According to HSE06 on r2SCAN geometries, a Ga atom (bonded to 5 O; 3.52 Å from the defect) at an O vacancy holding two H (charge +2; as one H on metal and a hydroxyl; the missing O was bonded to 1 In and 2 Ga; nearest metals Ga at 1.7 Å, In at 2.2 Å, Ga at 2.5 Å, Zn at 3.0 Å and Ga at 3.5 Å) in amorphous InGaZnO4 of low density (5.53 g/cm³) (remark: such values missed their lab check; a learned potential made the glass) has a ⁷¹Ga quadrupole coupling C_Q (eQV_zz/h) of -26.1 MHz.
According to LAK on r2SCAN geometries, a Ga atom (bonded to 6 O; 3.27 Å from the defect) at an O vacancy holding two H (charge +2; as one H on metal and a hydroxyl; the missing O was bonded to 3 Ga; nearest metals Ga at 1.8 Å, Ga at 1.8 Å, Ga at 2.6 Å, Ga at 3.1 Å and Ga at 3.5 Å) in amorphous Ga2O3 (remark: such values missed their lab check; a learned potential made the glass) has a ⁷¹Ga quadrupole coupling C_Q (eQV_zz/h) of 7.3 MHz.